Computed values

Compound, Space group, Method, Lightness in the CIE L*a*b* color space, CIE a*, b* (CIELAB color), "CIE 1976 a,b chroma"
Pd3In2Ga2, Immm, DFT-r2SCAN, 82, -2, 10, 10